compound; system; method; remark; result
reaction 1/2 [RhCl(CO)2]2(g) + 1/2 chd(g) → Rh(s) + 1/2 C6H6(g) + 2 CO(g) + HCl(g); chd: 1,3-cyclohexadiene; CCSD(T) with measured sublimation enthalpies; -; ΔHr at 298 K 0.76 eV
dissociative electron attachment to gas-phase MoBr2(CO)4 producing MoBr2(CO)3⁻ and CO; -; ωB97M-V//ωB97X-D3(BJ); not checked against measurements; reaction threshold energy from thermochemistry at 0 K -2.05 eV
SiOCH, modeled as methylated amorphous SiO2 with 2.8 Si-CH3 and 1.4 OH per nm²; "reaction Ru(tmm)(CO)3 → Ru(tmm)(CO)2* + CO (Ru(tmm)(CO)3 = tricarbonyl(trimethylenemethane)ruthenium) at a full inhibitor layer of butyltrihydroxysilane (bound by Si(nBu)(OH)3 → SiC4H11O3* + H*; 2.8 per nm²), less one molecule per cell,, 1.45 nm² surface unit cell, gas-phase pressure of 10 Pa"; transition-state theory on HSE06-D3(BJ)//r2SCAN+rVV10; "not checked against measurements; from a constrained structure, not a true saddle; one patch of a glass that a learned potential made; the slab may have a lower form; with estimated vibrations"; log10 k_fwd (k_fwd in s⁻¹, adsorbed reactant) at 250 °C -7.5
gas-phase DEA reaction WF4(OH) + e⁻ → WF3(OH)⁻ + F; -; r2SCAN-D4//ωB97X-D3(BJ); not checked against measurements; reaction threshold energy from thermochemistry at 0 K 3.70 eV
CHCC adsorbed on Al-terminated Al3Ti(110); -; rev-vdW-DF2; -; "minimum adsorbate–surface C–Al distance 1.98 Å; minimum adsorbate–surface C–Ti distance 2.20 Å; maximum C–C bond distance in the adsorbate 1.39 Å; C-H bond length of the adsorbed species 1.10 Å"
R3m phase of InGaZnO4 with aluminum impurities occupying 6.25% of the zinc lattice sites (7.7×10²⁰ per cm³); Ga/Zn layer-ordered crystal, periodic neutral dopants, pristine r2SCAN cell, no SOC; TASK on r2SCAN geometries; not checked against measurements; "band velocity at the Fermi surface normalized to the undoped band's (corrected for the dopant array's band folding) 1; fraction of spectral weight remaining in the unfolded band at the Fermi surface (FS) 99 %; relative Al weight in the band's Fermi-surface states 0.2 %; projection of the pristine host band onto the atom the dopant replaces, at the Fermi surface 0.5 %"
reaction of aqueous [CeF2(H2O)6]⁺ with F⁻ yielding dissolved [CeF3(H2O)3] plus 3 H2O; -; ωB97M-V/C-PCM//B3LYP-D4 with no outer waters; the same calculation in ωB97M-V/SMD missed its lab check; log K for binding at 25 °C 12.3
AlMe2(OiPr) adsorbed on β-Si3N4(0001) with 6.0 F and 6.0 NH per nm²; undissociated, 0.67 molecules/nm²; rev-vdW-DF2//r2SCAN+rVV10; "not checked against measurements; counts from the monomer, though the vapour can be largely dimers; at best metastable, as a reacted form is lower in r2SCAN+rVV10"; adsorption energy, defined as E(adsorbate/surface) − E(surface) − E(free adsorbate) -0.78 eV